| compound | symmetry | case | theory | remark | Seebeck coefficient S at T = 600 K and doping concentration 1e+18 cm⁻³ [μV/K] | Seebeck coefficient S at T = 600 K and doping concentration 1e+19 cm⁻³ [μV/K] | Seebeck coefficient S at T = 600 K and doping concentration 1e+20 cm⁻³ [μV/K] | Seebeck coefficient S at T = 600 K and doping concentration 1e+21 cm⁻³ [μV/K] |
|---|---|---|---|---|---|---|---|---|
| ThTi$_{2}$O$_{6}$ | C2/c | conduction-band electrons | r²SCAN + spin-orbit coupling | The electrons are so heavy that they may hop rather than move in bands, which the calculation assumes | -821 | -623 | -425 | -229 |
| ZnBeS$_{2}$ | Pna2$_{1}$ | positive charge carriers (holes) | HSE06 + spin-orbit coupling | - | 648 | 451 | 261 | 107 |
| CdSnSbP | Cc | positive charge carriers (holes) | HSE06 + spin-orbit coupling | - | 501 | 316 | 167 | 69 |
| SbS$_{2}$ | C2/m | positive charge carriers (holes) | r²SCAN + spin-orbit coupling | - | 619 | 422 | 237 | 100 |
| Li$_{4}$MoO$_{5}$ | P$\bar{1}$ | positive charge carriers (holes) | HSE06 + spin-orbit coupling | - | 810 | 612 | 414 | 216 |
| Al2(CN2)3 | R-3c | holes | HSE06 + spin-orbit coupling | - | 782 | 584 | 386 | 194 |
| Sr$_{2}$ZnS$_{3}$ | Pnma | positive charge carriers (holes) | r²SCAN + spin-orbit coupling | - | 671 | 473 | 279 | 103 |
| CsTmS$_{2}$ | R$\bar{3}$m | positive charge carriers (holes) | hybrid DFT (HSE06) | - | 671 | 474 | 280 | 126 |